Conduction-band electrons in AuSiP [R3m] was studied in HSE06 with spin–orbit coupling, where its thermoelectric power (TEP) at 300 K with doping of 1e+18 per cubic centimetre equals -372 μV/K, its thermoelectric power (TEP) at 300 K with doping of 1e+19 per cubic centimetre equals -192 μV/K and its thermoelectric power (TEP) at 300 K with doping of 1e+20 per cubic centimetre equals -76 μV/K.

Within r2SCAN with spin–orbit coupling, holes in the valence band of SnF3 [Fm-3m] is found to have a thermoelectric power (TEP) at 300 K with doping of 1e+18 per cubic centimetre of 707 μV/K, a thermoelectric power (TEP) at 300 K with doping of 1e+19 per cubic centimetre of 508 μV/K, a thermoelectric power (TEP) at 300 K with doping of 1e+20 per cubic centimetre of 309 μV/K and a thermoelectric power (TEP) at 300 K with doping of 1e+21 per cubic centimetre of 109 μV/K.

Within r2SCAN with spin–orbit coupling, holes in the valence band of cubic perovskite barium zirconate is found to have a thermoelectric power (TEP) at 300 K with doping of 1e+18 per cubic centimetre of 741 μV/K, a thermoelectric power (TEP) at 300 K with doping of 1e+19 per cubic centimetre of 543 μV/K, a thermoelectric power (TEP) at 300 K with doping of 1e+20 per cubic centimetre of 346 μV/K and a thermoelectric power (TEP) at 300 K with doping of 1e+21 per cubic centimetre of 160 μV/K.

Within r2SCAN with spin–orbit coupling, holes in beta-ZnP2 [P21/c] (remark: The undoped crystal's own electrons and holes change the coefficient by 10 μV/K or more up to 10¹⁸ per cm³ at 900 K, and the second set's often at heavier doping and lower temperature too. Those values hang on the gap, and on giving electrons and holes the same relaxation time. r2SCAN usually makes a gap too narrow. HSE06 gives these bands a gap of 1.45 eV) is found to have a thermoelectric power (TEP) at 300 K with doping of 1e+18 per cubic centimetre of 502 μV/K, a thermoelectric power (TEP) at 300 K with doping of 1e+19 per cubic centimetre of 306 μV/K, a thermoelectric power (TEP) at 300 K with doping of 1e+20 per cubic centimetre of 124 μV/K and a thermoelectric power (TEP) at 300 K with doping of 1e+21 per cubic centimetre of 34 μV/K.

Holes in the valence band of Pb2(HF2)(PF6)F2 [P-1] was studied in r2SCAN with spin–orbit coupling, where its thermoelectric power (TEP) at 300 K with doping of 1e+18 per cubic centimetre equals 665 μV/K, its thermoelectric power (TEP) at 300 K with doping of 1e+19 per cubic centimetre equals 467 μV/K, its thermoelectric power (TEP) at 300 K with doping of 1e+20 per cubic centimetre equals 272 μV/K and its thermoelectric power (TEP) at 300 K with doping of 1e+21 per cubic centimetre equals 103 μV/K.

Holes in the valence band of BaSrAg2As2 [P-3m1] was studied in r2SCAN with spin–orbit coupling (remark: The undoped crystal's own electrons and holes change the coefficient by 10 μV/K or more up to 10¹⁸ per cm³ at 600 K and up to 10¹⁹ at 900 K, and the second set's often at heavier doping and lower temperature too. Those values hang on the gap, and on giving electrons and holes the same relaxation time. r2SCAN usually makes a gap too narrow. HSE06 gives these bands a gap of 0.52 eV), where its thermoelectric power (TEP) at 300 K with doping of 1e+18 per cubic centimetre equals 280 μV/K, its thermoelectric power (TEP) at 300 K with doping of 1e+19 per cubic centimetre equals 152 μV/K and its thermoelectric power (TEP) at 300 K with doping of 1e+20 per cubic centimetre equals 57 μV/K.

Holes in the valence band of Sr3AgSbO6 [R-3c] was studied in r2SCAN with spin–orbit coupling (remark: The holes are so heavy that they may hop rather than move in bands, which the calculation assumes), where its thermoelectric power (TEP) at 300 K with doping of 1e+18 per cubic centimetre equals 744 μV/K, its thermoelectric power (TEP) at 300 K with doping of 1e+19 per cubic centimetre equals 546 μV/K, its thermoelectric power (TEP) at 300 K with doping of 1e+20 per cubic centimetre equals 348 μV/K and its thermoelectric power (TEP) at 300 K with doping of 1e+21 per cubic centimetre equals 156 μV/K.

Holes in the valence band of CaB5O7F3 [Cmc2_1] was studied in r2SCAN with spin–orbit coupling, where its thermoelectric power (TEP) at 300 K with doping of 1e+18 per cubic centimetre equals 676 μV/K, its thermoelectric power (TEP) at 300 K with doping of 1e+19 per cubic centimetre equals 478 μV/K, its thermoelectric power (TEP) at 300 K with doping of 1e+20 per cubic centimetre equals 285 μV/K and its thermoelectric power (TEP) at 300 K with doping of 1e+21 per cubic centimetre equals 122 μV/K.